{"formula": "rearranged form of amorphous HfO2 with F, then modified (O replaced by 2 F: 1.7 per nm²)", "case": "recoil ejection of HfF from the surface, kick along the outward normal to the group HfF as a whole, which has 5 Hf-O and 2 Hf-F bonds to the surface and whose Hf lies 3.35 Å below the highest atom, 1.19 nm² cell at 0 K, one trajectory after a recoil of 18.64 eV, the departing fragment being the kicked atoms with any ligands that hung on them, less any that have broken away", "xc": "r²SCAN molecular dynamics", "remark": "may be off, as the trajectory didn't conserve energy well; a learned potential made the glass", "force pulling the departing fragment back (at 119.86 fs) [eV/Å]": 2.84, "force pulling the departing fragment back (at 146.58 fs) [eV/Å]": -0.86, "force pulling the departing fragment back (at 176.03 fs) [eV/Å]": 1.26, "force pulling the departing fragment back (at 203.44 fs) [eV/Å]": 0.46, "force pulling the departing fragment back (at 235.34 fs) [eV/Å]": 0.44, "force pulling the departing fragment back (at 267.12 fs) [eV/Å]": -2.46}
{"formula": "OH/H-terminated Si0.5Ge0.5(100), OH on dimer Si and H on dimer Ge, on alternate sides of the row", "case": "recoil ejection of GeH from the surface, kick along the outward normal to the group GeH as a whole, which has 2 Ge-Ge and 1 Ge-Si bonds to the surface and whose Ge lies 2.09 Å below the highest atom, 1.22 nm² cell at 0 K, one trajectory after a recoil of 8.068 eV, the departing fragment being the kicked atoms with any ligands that hung on them, less any that have broken away", "xc": "r²SCAN molecular dynamics", "force pulling the departing fragment back (at 138.87 fs) [eV/Å]": -0.31, "force pulling the departing fragment back (at 173.37 fs) [eV/Å]": 0.18}
{"formula": "H/Mo(110) at a coverage of 10.7 atoms/nm²", "case": "recoil ejection of MoH from the surface, recoil of 8.915 eV along the outward normal given to the entire MoH group with the ligands it shares with neighbours, 10 Mo–Mo, 2 Mo–H and 2 H–Mo bonds to the surface, Mo 1.06 Å beneath the top atom, cell area 0.84 nm², 0 K, one trajectory, leaving fragment counted as the kicked atoms and ligands that stayed on, excluding any that detached", "xc": "r²SCAN molecular dynamics", "force pulling the departing fragment back (at 13.89 fs) [eV/Å]": 3.42, "force pulling the departing fragment back (at 27.09 fs) [eV/Å]": 2.85, "force pulling the departing fragment back (at 40.98 fs) [eV/Å]": 1.90, "force pulling the departing fragment back (at 57.6 fs) [eV/Å]": 2.43, "force pulling the departing fragment back (at 77.4 fs) [eV/Å]": 2.38, "force pulling the departing fragment back (at 101.6 fs) [eV/Å]": 0.85}